DFT-HSE06 run on YV0.75P0.25O4 (I41/amd), random alloy finished: calculated energy gap = 4.6 eV
DFT-HSE06 run on MgTixGe1−xO3 (x = 0.375) (R-3), random-alloy phase finished: calculated energy gap = 5.3 eV
r2SCAN+rVV10 run on LaFeP (P4/nmm) finished: calculated energy gap = 0.0 eV
DFT-r2SCAN run on FeCuCa2O3Se (P4/nmm) finished: calculated energy gap = 0.8 eV